At the r2SCAN level, BaAlOsO6 [P312, trigonal] shows a theoretical least direct gap of 0.69 eV and a theoretical band gap with spin-orbit coupling of 0.48 eV.
At the r2SCAN level, La2Pd4GaP3 [P-4m2, tetragonal] shows a states at the Fermi level per eV per atom of its element (La 5d) of 0.39, a states at the Fermi level per eV per atom of its element (La 4f) of 0.10, a states at the Fermi level per eV per atom of its element (Pd 4d) of 0.28, a states at the Fermi level per eV per atom of its element (Ga 4s) of 0.12, a states at the Fermi level per eV per atom of its element (Ga 4p) of 0.31 and a states at the Fermi level per eV per atom of its element (P 3p) of 0.39.